The Ag_In^0 defect in orthorhombic Ag6InSb (No. 25) (32-atom cell, μi = μi(pure element)) was studied in OFR2 (remark: doubtful: it includes the strain energy of another functional's geometry), where its ΔEf equals 0.38 eV. Within HSE06 hybrid DFT, the V_N^0 defect in triclinic Zr5N2 (No. 2) (supercell size: 28 atoms, chemical potential limit: N-rich) (remark: doubtful: it includes the strain energy of another functional's geometry) is found to have a ΔEf of 4.02 eV. The H_i^0 defect in trigonal ZrRhAs (No. 157) (27-atom cell, μi = μi(pure element)) was studied in r2SCAN meta-GGA, where its ΔEf equals 0.61 eV. The V_Ga^0 defect (site 3 of 3) in triclinic Ga3BAs4 (No. 1) (32-atom cell, μi = μi(pure element)) was studied in DFT (PBEsol), where its ΔEf equals 2.49 eV. A neutral C vacancy in Cs2MgFeC6N6 (Fm-3m) (32-atom cell, from the pure elements) was studied in DFT (PBEsol), where its ΔEf equals 3.32 eV. The Bi_Ge^0 defect (site 1 of 2) in monoclinic Ge2BiSbSe5 (No. 8) (36-atom cell, μi = μi(pure element)) was studied in DFT (PBEsol), where its ΔEf equals 0.02 eV. Within optB86b-vdW, the V_Al^0 defect (site 3 of 6) in orthorhombic Ti4NiAgAl6 (No. 44) (24-atom cell, μi = μi(pure element)) (remark: doubtful: it includes the strain energy of another functional's geometry) is found to have a ΔEf of 2.28 eV. The Al_Hf^0 defect in orthorhombic Hf2Ga2Al (No. 43) (30-atom cell, μi = μi(pure element)) was studied in SevenNet-l3i5 (machine-learned potential), where its ΔEf equals 1.30 eV. Within DFT-LDA, the V_Ge^0 defect in orthorhombic PdGeS (No. 29) (24-atom cell, μi = μi(pure element)) (remark: doubtful: it includes the strain energy of another functional's geometry) is found to have a ΔEf of 3.44 eV. The La_Mg^0 defect in tetragonal MgLa2Ge2 (No. 127) (30-atom cell, μi = μi(pure element)) was studied in r2SCAN meta-GGA, where its ΔEf equals 0.44 eV. Within MACE-MPA-0+D3(BJ) (machine-learned potential), the Se_Nb^0 defect in orthorhombic Na3NbS2Se2 (No. 42) (32-atom cell, μi = μi(pure element)) is found to have a ΔEf of 3.55 eV. A neutral Al interstitial in Ga3Al3As4Sb2 (Pmm2) (24-atom cell, from the pure elements) was studied in DFT-LDA (remark: doubtful: it includes the strain energy of another functional's geometry), where its ΔEf equals 2.12 eV. The H_i^0 defect in triclinic Al2PAs (No. 1) (32-atom cell, μi = μi(pure element)) was studied in HSE06 hybrid DFT (remark: doubtful: it includes the strain energy of another functional's geometry), where its ΔEf equals 2.29 eV. The V_Pt^0 defect (next to 1 P) in monoclinic Y2Pt6P (No. 12) (36-atom cell, μi = μi(pure element)) was studied in r2SCAN meta-GGA, where its ΔEf equals 1.69 eV. The Rh_Ga^0 defect in trigonal RhPt2Ga2 (No. 164) (45-atom cell, μi = μi(pure element)) was studied in r²SCAN+SOC, where its ΔEf equals 3.00 eV. Within DFT (PBEsol), a neutral Sb-on-B antisite in GaBPSb (P3m1) (36-atom cell, from the pure elements) is found to have a ΔEf of 2.57 eV. The V_W^0 defect (next to 6 Se) in hexagonal tungsten sulfide selenide (No. 187) (24-atom cell, μi = μi(pure element)) was studied in PET-OMat-S (machine-learned potential) (remark: doubtful: it includes the strain energy of another functional's geometry), where its ΔEf equals 4.24 eV. Within MS-B86bl, the Ta_As^0 defect (next to 1 As, 1 Mo, 2 Ta and 1 W) in monoclinic TaW2MoAs6 (No. 8) (30-atom cell, μi = μi(pure element)) (remark: doubtful: it includes the strain energy of another functional's geometry) is found to have a ΔEf of 2.04 eV. The V_Fe^0 defect in tetragonal Mg2FePd9 (No. 123) (48-atom cell, μi = μi(pure element)) was studied in MACE-MPA-0 (machine-learned potential), where its ΔEf equals 1.54 eV. Within DFT-LDA, the V_Ge^0 defect in rhombohedral MgY2GeO6 (No. 148) (40-atom cell, μi = μi(pure element)) (remark: doubtful: it includes the strain energy of another functional's geometry) is found to have a ΔEf of 11.23 eV. Within HSE06 hybrid DFT, a neutral Se-on-Te antisite (site 4 of 4) in MgZn5Se2Te4 (P3m1) (36-atom cell, from the pure elements) (remark: doubtful: it includes the strain energy of another functional's geometry) is found to have a ΔEf of -0.51 eV. Within r²SCAN+rVV10, the Ni_Pd^0 defect (next to 4 Ni and 8 Pd) in tetragonal Pd3Ni (No. 123) (supercell size: 32 atoms, chemical potential limit: Pd-rich) (remark: doubtful: it includes the strain energy of another functional's geometry) is found to have a ΔEf of 0.33 eV. Within TM, the V_Ir^0 defect in tetragonal Ir2ZnAl (No. 123) (32-atom cell, μi = μi(pure element)) (remark: doubtful: it includes the strain energy of another functional's geometry) is found to have a ΔEf of 2.10 eV. Within DFT-LDA, the V_F^0 defect in orthorhombic Rb2PdF2Cl2 (No. 25) (28-atom cell, μi = μi(pure element)) (remark: doubtful: it includes the strain energy of another functional's geometry) is found to have a ΔEf of 4.41 eV.